Calculated properties

At the r2SCAN level, V at the coincidence interface of Mo(110) with Ti-terminated TiN(111) (one solute atom per 0.98 nm², matched at 14:13 surface cells, rotated by 0.8°, TiN strained by 0.2% and -2.7%) (remark: not checked against measurements; an idealized interface, with no sites tried inside the TiN) shows a free-surface segregation energy of a solute from a substitutional site in bulk Mo to the TiN fracture surface (negative if bound) of 1.15 eV.
At the r2SCAN level, In at the symmetric Σ17 [001] tilt grain boundary with (530) boundary plane in bcc Mo (1 solute atom per 0.87 nm²) (remark: not checked against measurements) shows a solute segregation energy at the fracture surface, lowest-energy site of both surfaces, relative to a substitutional site in bulk Mo (negative means attraction to the surface) of -2.80 eV.
According to r2SCAN, Nb at the coincidence-site interface formed by joining Mo(110) to Ti(0001) (areal solute density 1/1.05 nm⁻², commensurate 15:14 surface cells, θ = 0.4°, ε(Ti) = 1.4%, -0.6%) (remark: not checked against measurements; an idealized interface, with no sites tried inside the Ti; the partner has distorted; may depend strongly on the coverage; the host has moments that may be an artifact) has a FS segregation energy on the Ti side of the fracture (reference: substitutional solute in bulk Mo, negative = bound) of 1.79 eV.
According to r2SCAN, Zr at the Mo(110)/TaN(0001) coincidence interface with Ta-terminated WC-type TaN (area per solute 1.05 nm², supercell with 15:14 surface cells, rotation angle 0.4°, in-plane strains in TaN of 1.4% and -0.7%) (remark: not checked against measurements; an idealized interface, with no sites tried inside the TaN; the host has moments that may be an artifact) has a free-surface segregation energy of a solute from a substitutional site in bulk Mo to the Mo fracture surface (negative if bound) of -1.06 eV.
At the r2SCAN level, Ni at the coincidence boundary between Mo (110) and hexagonal wurtzite AlN (000-1) terminated by N (area per solute 0.84 nm², supercell with 6:5 surface cells, rotation angle 19.5°, in-plane strains in AlN of 1.4% and -0.6%) (remark: not checked against measurements; an idealized interface, with no sites tried inside the AlN) shows a free-surface segregation energy of a solute from a substitutional site in bulk Mo to the Mo fracture surface (negative if bound) of -0.82 eV.
At the r2SCAN level, Hf at the coincidence-site interface formed by joining Mo(110) to Ru(0001) (areal solute density 1/1.05 nm⁻², commensurate 15:16 surface cells, θ = 24.7°, ε(Ru) = 3%, 0.9%) (remark: not checked against measurements; an idealized interface, with no sites tried inside the Ru) shows a free-surface segregation energy of a solute from a substitutional site in bulk Mo to the Mo fracture surface (negative if bound) of -0.69 eV.